Computed values

r²SCAN+rVV10 gives SiH3Cl on an otherwise clean Cu(111) surface (coverage 1.14 per nm², intact) (remark: at best metastable, as a reacted form is lower in r2SCAN+rVV10) a shortest bond from adsorbate Si to surface Cu of 2.31 Å, a shortest bond from adsorbate H to surface Cu of 1.61 Å, a largest change in Si-H bond length on adsorption of 0.220 Å and a largest change in Si-Cl bond length on adsorption of 0.054 Å.